{"compound": "clean (100) surface of TiN", "system": "reaction [C4H9S]* + MoO2Br2 → Br* + [C4H9S]MoO2Br* at a full inhibitor layer of butanethiol (bound by BuSH → C4H9S* + ½ H2; 5.6 per nm²), less one molecule per cell,, 1.78 nm² cell, gas at 10 Pa", "method": "transition-state theory on optB88-vdW//r2SCAN+rVV10", "remark": "not checked against measurements; a higher saddle may lie on the way; from a constrained structure, not a true saddle; in the adsorbed product the ligand only bridges to the surface; other bonds change too; the reference layer relaxed to a lower form; the top is only an upper limit; the top may be a constrained point on the way into the layer; the top of the way in, as none of the reaction's own was located; with estimated vibrations", "log10 of the back-reaction rate constant in s⁻¹ at 400 °C": -1.5}
{"compound": "clean W(110) surface", "system": "reaction C8H18O3P* → C8H18O2P* + O* at a full inhibitor layer of octylphosphonic acid (bound by OctPO3H2 → PC8H18O3* + ½ H2; 5.4 per nm²), 1.48 nm² cell", "method": "transition-state theory on rev-vdW-DF2//r2SCAN+rVV10", "remark": "r2SCAN+rVV10 missed its lab check on layers' densities and losses; an unconfirmed saddle; the products may lie far above their lowest places; the saddle covers only part of the step; with estimated vibrations", "log10 of the back-reaction rate constant in s⁻¹ at 250 °C": 2.1}
{"compound": "bare Ru(0001)", "system": "reaction Cu(hfac)2 → Cu(hfac)* + hfac* (Cu(hfac)2 = bis(hexafluoroacetylacetonato)copper) at a full inhibitor layer of aniline (bound by aniline → C6H6N* + ½ H2; 1.9 per nm²), 1.57 nm² cell, gas at 10 Pa", "method": "transition-state theory on rev-vdW-DF2//r2SCAN+rVV10", "remark": "not checked against measurements; from a constrained structure, not a true saddle; with estimated vibrations", "log10 of the back-reaction rate constant in s⁻¹ at 250 °C": 6.2, "log10 of the reactive sticking coefficient at 250 °C": 0.0}
{"compound": "clean Mo(110) surface", "system": "reaction C5H9O* → C4H9* + CO* at a full inhibitor layer of pivalic acid (bound by tBuCOOH → C5H9O* + O* + ½ H2; 2.6 per nm²), 1.54 nm² cell", "method": "transition-state theory on r2SCAN+rVV10", "remark": "this method missed its lab check on layers' densities and losses; the products may lie far above their lowest places; with estimated vibrations", "log10 of the back-reaction rate constant in s⁻¹ at 250 °C": 11.9}
{"compound": "bare Cu(111)", "system": "reaction Ru(tmm)(CO)3 → Ru(tmm)(CO)2* + CO* (Ru(tmm)(CO)3 = tricarbonyl(trimethylenemethane)ruthenium) at a full inhibitor layer of hexafluoroacetylacetone (enol) (bound by Hhfac → C5HO2F6* + ½ H2; 2.7 per nm²), 1.48 nm² cell, gas at 10 Pa", "method": "transition-state theory on optB88-vdW//r2SCAN+rVV10", "remark": "not checked against measurements; a higher saddle may lie on the way; a product has no bond to the surface, and might desorb; from a constrained structure, not a true saddle; the inhibitors move aside, over an unknown barrier; with estimated vibrations", "log10 of the back-reaction rate constant in s⁻¹ at 250 °C": 3.0}